Calculated properties

| formula | space group | system | functional | remark | result | measured |
|---|---|---|---|---|---|---|
| HfPtGa | #190 | - | DFT-r2SCAN | - | lattice parameter a 7.128 Å; c 7.036 Å | - |
| BaCu2Ge | C2/m | - | DFT-r2SCAN | - | lattice parameter a 7.358 Å; unit-cell edge length b 4.247 Å; c 6.150 Å; crystal density 6.352 g/cc; mean nearest-neighbour distance 2.650 Å; mean interatomic distance between germanium and its 6 nearest neighbouring atoms 2.477 Å | - |
| Sc2Pt2Ga | #71 | - | DFT-r2SCAN | - | lattice parameter a 4.250 Å; unit-cell edge length b 5.492 Å; c 7.779 Å | - |
| La3GaO6 | Cmc21 | - | DFT-HSE06 | - | lattice parameter a 9.391 Å; unit-cell edge length b 11.81 Å; c 5.670 Å | - |
| MnAu3Al2 | #12 | Mo_Mn center, 1 in every 6 substituted | DFT-PBEsol | not the ground state; doubtful | lattice parameter a 4.356 Å; unit-cell edge length b 13.18 Å; c 6.587 Å; doped-site bond distance d_avg, averaged over the 14 nearest neighbours 2.921 Å; atomic volume change ΔΩ/Ω0 0.178 % | - |
| D88 Zr5Si3 | - | Ru_Zr center (8-fold site), dopant: Ru, 10% | DFT-r2SCAN | - | lattice parameter a 7.910 Å; c 5.448 Å; doped-site bond distance d_avg, averaged over the 8 nearest neighbours 2.711 Å; atomic volume change ΔΩ/Ω0 -4.299 % | - |
| TiTaMo2 | P4/mmm | - | DFT-r2SCAN | - | lattice parameter a 4.509 Å; c 3.189 Å | - |
| B1 CsF | - | - | DFT-PBEsol | - | lattice parameter a 5.945 Å; crystal density 4.801 g/cc; mean nearest-neighbour distance 2.973 Å; mean interatomic distance between fluorine and its 6 nearest neighbouring atoms 2.973 Å | a = 6.01 Å (cF8), density = 4.64 g/cm³ (single crystal) |